First-principles data

N12 run on NaTlS [P3m1] finished: electron effective mass m* = 0.25 mₑ
PET-MAD-S 1.6 (machine-learned potential) run on Ga2Sc3N5 [C2/m] finished: bulk elastic modulus = 212 GPa
DFT-HSE06 run on Ca2CoPtN2 [Pmmm] finished: near-Fermi-level density of states (DOS, window half-width ≈ 0.4 eV) = 0.266 states/eV per atom, highest Gamma-point phonon wavenumber of the calculated cell = 978.9 cm⁻¹
DFT-r2SCAN run on PbCrF6 [R-3m] finished: magnetization M = 0.25 μ_B/atom